Calculated properties

hexagonal lanthanum(III) oxide, substitutional Co on the La site, total spin moment of 5 μB in the +3 charge state and 6 μB in the +2 charge state by HSE (remark: the same atoms are lower as another defect; may be a broken-symmetry spin state; the spin is unsure; such values missed their lab check) => ħΩ (charge +3, +3/+2 configuration coordinate) 18 meV, reorganisation energy λ for q = +2, starting at the q = +3 equilibrium geometry 1.18 eV, Huang–Rhys S of the final charge state +2 after a vertical transition at the geometry of charge state +3 48, ħΩ (charge +2, +3/+2 configuration coordinate) 20 meV, luminescence band width at 0 K for capture of an electron by the defect with charge +3 0.42 eV
amorphous Ga-Zn-O with Ga:Zn = 2:1, Ga atom (neighbours O at 1.85 and 1.92 Å; H at 1.69 Å; nearest metal Zn at 3.21 Å; 1.69 Å from the defect) with the most spin in its sphere at an O vacancy holding one H (charge 0; as H on metal; the missing O was bonded to 2 Ga and 1 Zn; nearest metals Zn at 1.7 Å, Ga at 2.1 Å, Ga at 2.5 Å, Ga at 3.0 Å and Ga at 3.2 Å) by r²SCAN (remark: a learned potential made the glass; it may ionize in a larger cell; this form is never the stable one in HSE06) => spin-up minus spin-down s-electron count in the atomic PAW sphere 0.146 electrons, p contribution to the atom's net spin in its projector augmented-wave (PAW) sphere 0.102 electrons, d spin density integrated over the atom's PAW sphere 0.003 electrons